{"compound": "trigonal ScAl₂F₉", "space_group": "P3̄m1, #164", "method": "G0W0+BSE", "binding energy of the lowest zero-momentum exciton [eV]": 3.222, "spectral position of the lowest-energy bright exciton [eV]": 10.19}
{"compound": "orthorhombic TiCuZnSn", "space_group": "Pmmm, #47", "method": "optB88-vdW", "density of electronic states g(E) within roughly 0.2 eV on either side of the Fermi level [states/eV per atom]": 0.452, "mean Fermi velocity ⟨vF⟩ [10⁵ m/s]": 4.504}